With DFT (r2SCAN), we obtain for Pt3Ni5 (space group P4/mmm, #123) a Ni spin moment magnitude (with SOC) of 0.85 μB, a Pt spin moment magnitude (with SOC) of 0.29 μB and a net spin magnetisation including spin-orbit coupling of 4.76 μB per formula unit.